First-principles data

* Sb4STe5 [C2/m], sheet, 2 layers: HSE06+D3 cleaving energy 0.25 J m⁻²
* AsSeCl [P3m1], nanosheet, 2 layers: rev-vdW-DF2 cleaving energy 0.38 J m⁻²
* Re2S3Se [P-1], nanosheet, 1 layer: r2SCAN+D3(BJ) cleaving energy 0.40 J m⁻²
* SnZrS3Se [Pmn2_1], nanosheet, 5 layers: r2SCAN+D3(BJ) cleaving energy 0.32 J m⁻²
* SbAsTe3 [Pnma], nanosheet, 1 layer: HSE06+D3 cleaving energy 0.28 J m⁻²
* OsKOBr4 [C2/m], nanosheet, 2 layers: r2SCAN+rVV10 (remark: doubtful) cleaving energy 0.28 J m⁻²
* TiHf3S6Se2 [Cm], nanosheet, 1 layer: PET-OMat-S+D3(BJ) (machine-learned potential) cleaving energy 0.41 J m⁻²
* As2O3 [P2_1], nanosheet, 2 layers: HSE06+D3 cleaving energy 0.19 J m⁻²